Task: estimate the LC-ωPBE-D3(BJ)/SMD//B3LYP-D4 result for the aqueous cleavage of the Si-Cl bond of Si(SiH3)3-Cl (a cluster model of silicon after a halogen's etch) by HO2⁻ (keeping its O-O bond) (3 further explicit waters, etchant at 1 mol/L, associative path) (remark: this method missed its lab check; the change with temperature is unreliable; rough, as its top isn't a saddle).
Answer: log10 of the per-bond transition state theory rate in s⁻¹ at 80 °C in 1 M etchant 5.4

Q: What does DLPNO-CCSD(T)/CBS//B3LYP-D4 plus ωB97M-V/SMD solvation give for the acid hydrolysis of the Si–F bond in SiH2(SiH3)–F (a cluster model of halogen-etched silicon) by H3O⁺ in aqueous solution (3 extra explicit H2O, [etchant] = 1 M, associative pathway) (remark: this method missed its lab check; the change with temperature is unreliable; probably too high, as the hydronium must stay beside the bond)?
A: The log10 of the per-bond transition state theory rate in s⁻¹ at 80 °C in 1 M etchant is -0.6 and the log10 of the per-bond transition state theory rate in s⁻¹ at 160 °C in 1 M etchant is 0.3.

Q: What does r2SCAN-D4/SMD//B3LYP-D4 give for the aqueous cleavage of the Si-N bond of Si(NH2)2F-NHSiH3 (a cluster model of silicon nitride) by HF with acetic acid (3 further explicit waters, etchant at 1 mol/L, its parts already together, associative path) (remark: this method missed its lab check; the change with temperature is unreliable; probably overstates the barrier, as another protonated group would leave first; ωB97M-V's Si-N barriers are far below those from measured etch rates)?
A: The log10 of the Eyring rate constant per bond (s⁻¹) at 80 °C and 1 M preassociated etchant is 5.9.

Q: What does LC-ωPBE-D3(BJ)/SMD//B3LYP-D4 give for Ga–O bond cleavage in Ga(OH)2(H2O)-OGa(OH)2(H2O) (a cluster model of Ga2O3) by HF in aqueous solution (3 added explicit waters, c(etchant) = 1 mol/L, via initial addition of the new group to the metal) (remark: this method missed its lab check; the change with temperature is unreliable; the metal has fewer neighbors than in many solids, so may react far more easily than its film; the metal may hold too few waters; ωB97M-V's barriers on metals are below measured ones; forms with a further bridge, which can be much lower, were left out)?
A: The log10 of the per-bond transition state theory rate in s⁻¹ at 80 °C in 1 M etchant is 7.3.

Q: What does LC-ωPBE-D3(BJ)/SMD//B3LYP-D4 give for the aqueous GeH3-H + F⁻ reaction (Ge–H scission) (3 additional explicit water molecules, 1 M etchant, direct pathway without adduct formation) (remark: this method missed its lab check; the change with temperature is unreliable; ωB97M-V's barriers for Ge and SiGe are far above those from measured etch rates)?
A: The log10 of the per-bond transition state theory rate in s⁻¹ at 80 °C in 1 M etchant is -14.2.

Task: estimate the DLPNO-CCSD(T)/CBS//B3LYP-D4 plus ωB97M-V/SMD solvation result for the Si–N scission reaction between F⁻ and a water-solvated silicon nitride cluster (Si(OH)3-NH2) (2 extra explicit H2O, [etchant] = 1 M, associative pathway) (remark: this method missed its lab check; the change with temperature is unreliable; ωB97M-V's Si-N barriers are far below those from measured etch rates).
Answer: log10 of the per-bond transition state theory rate in s⁻¹ at 80 °C in 1 M etchant 5.8

Q: What does LC-ωPBE-D3(BJ)/SMD//B3LYP-D4 give for the aqueous cleavage of the Si-H bond of Si(SiH3)3-H (a cluster model of silicon) by HF2⁻ with NH4⁺ (microsolvated by 3 additional H2O, c(preassociated etchant) = 1 mol/L, associative path) (remark: this method missed its lab check; the change with temperature is unreliable)?
A: The log10 of the Eyring rate constant per bond (s⁻¹) at 80 °C and 1 M preassociated etchant is -2.0.

Task: estimate the ωB97M-V/C-PCM//B3LYP-D4 result for Si-Br bond scission by HF in the halogen-etched Si model cluster Si(SiH3)3-Br in water (2 extra explicit H2O, [etchant] = 1 M, associative pathway) (remark: this method missed its lab check; the change with temperature is unreliable).
Answer: log10 of the per-bond transition state theory rate in s⁻¹ at 80 °C in 1 M etchant 2.7

Task: estimate the LC-ωPBE-D3(BJ)/SMD//B3LYP-D4 result for the aqueous cleavage of the Si-H bond of Si-H on the dimer of a nine-atom cage cut from Si(100) and capped with H (a cluster model of silicon) by F⁻ (3 extra explicit H2O, [etchant] = 1 M, associative pathway) (remark: this method missed its lab check; the change with temperature is unreliable; B3LYP-D4 and ωB97M-V disagree, so the saddle may be misplaced; a lower path may exist).
Answer: log10 of the per-bond transition state theory rate in s⁻¹ at 80 °C in 1 M etchant -13.6

Q: What does PBE0-D3(BJ)/SMD//B3LYP-D4 give for Ga–O bond cleavage in GaF2(H2O)-OGa(OH)2(H2O) (a cluster model of Ga2O3) by HF in aqueous solution (3 added explicit waters, c(etchant) = 1 mol/L, via initial addition of the new group to the metal) (remark: this method missed its lab check; the change with temperature is unreliable; the metal has fewer neighbors than in many solids, so may react far more easily than its film; the metal may hold too few waters; ωB97M-V's barriers on metals are below measured ones; forms with a further bridge, which can be much lower, were left out)?
A: The log10 of the per-bond transition state theory rate in s⁻¹ at 80 °C in 1 M etchant is 9.3.

Task: estimate the PBE0-D3(BJ)/SMD//B3LYP-D4 result for Si-Ge bond oxidation in an aqueous medium with H2O2 as the oxidizing agent (SiGe represented by a Si(SiH3)2(OH)-GeH3 cluster) (explicit solvation by 3 extra waters, 1 molar etchant, oxidation in more than one elementary step) (remark: this method missed its lab check; the change with temperature is unreliable; ωB97M-V's barriers for Ge and SiGe are far above those from measured etch rates).
Answer: log10 of the per-bond transition state theory rate in s⁻¹ at 80 °C in 1 M etchant -1.0

Task: estimate the ωB97M-V/C-PCM//B3LYP-D4 result for the Si–N bond-breaking reaction between HF2⁻ and a cluster mimicking silicon nitride (Si(NH2)2(OH)-NHSiH3) under aqueous conditions (3 extra explicit H2O, [etchant] = 1 M, associative pathway) (remark: this method missed its lab check; the change with temperature is unreliable; probably overstates the barrier, as another protonated group would leave first; ωB97M-V's Si-N barriers are far below those from measured etch rates).
Answer: log10 of the per-bond transition state theory rate in s⁻¹ at 80 °C in 1 M etchant 1.4